Calculated properties

[r2SCAN+D4] SOCl2·H2O [P21], element: Cl: electric field gradient V_zz at the Cl site = 31.06 10²¹ V/m², chlorine quadrupole asymmetry parameter = 0.01, C_Q(³⁵Cl) = 61.36 MHz, NQR frequency ν(³⁵Cl) = 30.68 MHz